{"formula": "PtNb", "sg": "P4/nmm, No. 129", "xc": "HSE06", "E_f [eV/atom]": -0.52}
{"formula": "γ-tellurium(IV) oxide", "sg": "P212121, No. 19", "case": "uniaxially strained by -1.2% along [100]", "experiment": "unstrained TeO2 (amorphous): optical gap = 3.44 eV", "xc": "HSE06", "computed bandgap [eV]": 4.24}
{"formula": "AlPt2Y", "sg": "R-3m, No. 166", "xc": "r2SCAN", "basal-plane ρλ [10⁻¹⁶ Ω m²]": 9.368}
{"formula": "Ga5NAs4", "sg": "I-4m2, No. 119", "xc": "evGW@r²SCAN", "computed bandgap [eV]": 0.89}
{"formula": "SrAs2Se4", "sg": "P1, No. 1", "xc": "PET-OMAD-S (machine-learned potential)", "modulus of rigidity (Hill average) [GPa]": 8.09, "modulus of elasticity (Hill average) [GPa]": 21.53, "maximum zone-centre phonon frequency ω_max of the modelled cell [cm^-1]": 267.9, "Poisson's ratio ν_H in the Hill approximation": 0.330, "longitudinal wave velocity of the polycrystalline aggregate [km/s]": 2.612, "aggregate shear-wave velocity V_S [km/s]": 1.316}
{"formula": "TlNiCoMn", "sg": "F-43m, No. 216", "xc": "r2SCAN", "mass per unit volume [g/cm^3]": 11.08, "average nearest-neighbor distance [Å]": 2.637, "a-axis lattice constant [Å]": 6.091, "average of the 8 shortest interatomic distances from the Tl site [Å]": 2.637}
{"formula": "PtAgRuTi", "sg": "Pmmm, No. 47", "xc": "HSE06", "electronic DOS in a window of about ±0.2 eV centered on the Fermi energy [states/eV per atom]": 0.639, "average electron speed at the Fermi level [10⁵ m/s]": 3.741}
{"formula": "CdCu2Cl4", "sg": "P-42m, No. 111", "xc": "PET-OMAD-S (machine-learned potential)", "volume per atom [A^3/atom]": 22.7}